Computed values

Q: What does r2SCAN+rVV10//rev-vdW-DF2 give for MoO(OH)F2 adsorbed on the Mo (110) facet (remark: the same calculation in rev-vdW-DF2 missed its lab check)?
A: The formation energy (against Mo(s), HF(g), H2O(g) and H2(g)) is -4.53 eV.